## Ru(0001)-p(2×2)-O (θ = 1/4, hcp sites), surface Ru atom (bonded to 9 Ru, and to Cl of the adsorbate; 1.2 Å below the adsorbate-free surface's top heavy atom) beside reacted Cl2 (split into 2 × Cl (on Ru)), areal coverage of 0.99 per square nanometer
RPBE ΔSCF on r²SCAN+rVV10 geometries results
remark: other products may be lower
core-level Ru 3d5/2 binding energy (from the Fermi level, calibrated to one measured line): 279.58 eV
core-level Ru 3d5/2 binding-energy shift (relative to the substrate's own line): -0.41 eV